With HSE06, we obtain for antisite C on the Si sublattice complexed with a N-for-C substitution (C_Si–N_C) in 4H-SiC (P63mc) (4H polytype, charge 0, spin 1/2, on the hexagonal site of C and the quasi-cubic site of Si, about Cs symmetry, nucleus: C with 3 C at 1.57 Å, part of the defect and with the most spin) a ¹³C isotropic hyperfine parameter a_iso of 109 MHz, a dipolar ¹³C hyperfine coupling constant T (A∥ = a_iso + 2T) of 62.2 MHz, a local spin population from Voronoi analysis of 0.586 electrons, a Ns↑ − Ns↓ in the atom's PAW sphere of 0.027 electrons and an atomic p spin population ρp (PAW sphere) of 0.339 electrons. Calculations on Ge at a substitutional site complexed with a native C interstitial (Ge_C–C_i) in diamond (C) (charge -1, spin 1/2, about Cs symmetry, nucleus: C with 4 C at 1.44 to 1.58 Å, 2.22 Å from the atom with the most spin, mean of 2 alike) with r2SCAN on HSE06 geometries (remark: in a test radical the isotropic part was over 25% off the all-electron value) yield a ¹³C isotropic hyperfine parameter a_iso of 72.0 MHz and a dipolar ¹³C hyperfine coupling constant T (A∥ = a_iso + 2T) of 5.47 MHz.